Simulation summary

SiCl4 adsorbed on bare monoclinic HfO2(-111), coverage 0.76 per nm², intact
functional: rev-vdW-DF2//r²SCAN+rVV10
remark: not checked against measurements; at best metastable, as a reacted form is lower in r2SCAN+rVV10
adsorption energy, defined as E(adsorbate/surface) − E(surface) − E(free adsorbate): -1.46 eV

AlMe2Cl adsorbed on bare β-Si3N4(0001), non-dissociative adsorption, θ = 0.67 nm⁻²
functional: HSE06-D3//r²SCAN+rVV10
remark: not checked against measurements; counts from the monomer, though the vapour can be largely dimers; the surface is metastable, as it has a lower form; at best metastable, as a reacted form is lower in r2SCAN+rVV10
adsorption energy, defined as E(adsorbate/surface) − E(surface) − E(free adsorbate): -4.43 eV

HfCp(NMe2)3 adsorbed on a free monolayer of WSe2, non-dissociative adsorption, θ = 0.66 nm⁻²
functional: rev-vdW-DF2//r²SCAN+rVV10
remark: not checked against measurements
adsorption energy, defined as E(adsorbate/surface) − E(surface) − E(free adsorbate): -0.67 eV

Br₂ on clean α-Al₂O₃(0001), non-dissociative adsorption, θ = 0.73 nm⁻²
functional: HSE06-D3//r²SCAN+rVV10
remark: not checked against measurements
adsorption energy, defined as E(adsorbate/surface) − E(surface) − E(free adsorbate): -0.73 eV